First-principles data

## GeO₂ in Ima2, no. 46
DFT (r2SCAN) results
formation energy: -1.72 eV/atom
experimental value: GeO2 (phase not stated): formation enthalpy = -131.7 kcal/mol (298 K)

## C11H8Cl2N2OZn in C2/c
r2SCAN+rVV10 results
formation energy: -0.23 eV/atom

## MnC12N4H8Se2Cl2 in P-1
r2SCAN+rVV10 results
formation energy: -0.06 eV/atom

## Fe₄GaRu₈Si₃ in R3̄m, no. 166
DFT (r2SCAN) results
formation energy: -0.40 eV/atom

## Pd₅Pt₃ in I4̄m2, no. 119
DFT (r2SCAN) results
formation energy: -0.03 eV/atom

## Ba₂FeO₆Ti in Fm3̄m, no. 225
r2SCAN+U results
formation energy: -2.76 eV/atom

## Cd₂O₄Pb in Pbam, no. 55
DFT (r2SCAN) results
formation energy: -1.18 eV/atom

## Cl₂Cu₂O₄Sr₂Yb in I4/mmm, no. 139
r2SCAN+U results
formation energy: -2.35 eV/atom

## Cu₆F₁₁O in P1, no. 1
DFT (r2SCAN) results
formation energy: -1.69 eV/atom

## BCoLaRh₂ in P4/mmm, no. 123
DFT (r2SCAN) results
formation energy: -0.49 eV/atom

## Co₈Ti in I4/mmm, no. 139
DFT (r2SCAN) results
formation energy: -0.05 eV/atom

## Hf3NiIr2ZnAl2 in Amm2
DFT (r2SCAN) results
formation energy: -0.82 eV/atom